{"compound": "baddeleyite-type hafnium dioxide", "system": "complex formed by calcium on the hafnium site and a hydrogen interstitial defect, charge 0, spin 1/2, about C1 symmetry, nucleus: Hf with 7 O at 2.04 to 2.24 Å, 3.45 Å from the atom with the most spin, mean of 2 alike", "method": "HSE06", "remark": "this charge is never the stable one; the isotropic part lacks core polarization", "principal ¹⁷⁷Hf hyperfine value (smallest in size) [MHz]": -7.14, "principal ¹⁷⁷Hf hyperfine value (middle in size) [MHz]": -8.05, "principal ¹⁷⁷Hf hyperfine value (largest in size) [MHz]": -8.64}
{"compound": "HfSiO4", "space_group": "I41/amd", "system": "Ti on Hf's site next to a vacancy of Si, charge -1, spin 1/2, about C2v symmetry, nucleus: Hf with 8 O at 2.10 to 2.26 Å, 4.78 Å from the atom with the most spin, mean of 2 alike", "method": "HSE06", "remark": "the isotropic part lacks core polarization", "principal ¹⁷⁷Hf hyperfine value (smallest in size) [MHz]": -0.67, "principal ¹⁷⁷Hf hyperfine value (middle in size) [MHz]": -0.68, "principal ¹⁷⁷Hf hyperfine value (largest in size) [MHz]": -0.78}
{"compound": "2H-aluminium nitride", "system": "complex formed by germanium on the aluminum site and hafnium on the aluminum site, charge -1, spin 1/2, about Cs symmetry, nucleus: Hf with 4 N at 2.00 to 2.23 Å and 1 Ge at 2.59 Å, part of the defect and with the most spin", "method": "HSE06", "remark": "hardly checked against measurements for such a metal; the orbital term is left out, and may be large; the isotropic part lacks core polarization", "principal ¹⁷⁷Hf hyperfine value (smallest in size) [MHz]": -10.7, "principal ¹⁷⁷Hf hyperfine value (middle in size) [MHz]": -15.8, "principal ¹⁷⁷Hf hyperfine value (largest in size) [MHz]": -38.8}